{"formula": "a-Al2O3 with OH coverage of 7.2 nm⁻²", "case": "C atom (in CH3Cl2Si; bonded to 3 H and Si) of reacted SiMeCl3 (split into CH3Cl2Si (on O) and Cl (with no bond to the surface)), 0.90 nm⁻² coverage", "xc": "r2SCAN ΔSCF on r2SCAN+rVV10 geometries", "remark": "not checked against measurements; one small patch, and a learned potential made the glass; the surface is metastable, as it has a lower form; other products may be lower", "core-level C 1s binding-energy shift (relative to C bonded to 3 H and Si in gaseous SiMeCl3) [eV]": -1.32, "initial-state part of the C 1s shift (relative to C bonded to 3 H and Si in gaseous SiMeCl3) [eV]": -0.52, "final-state (screening) part of the C 1s shift (relative to C bonded to 3 H and Si in gaseous SiMeCl3) [eV]": -0.80}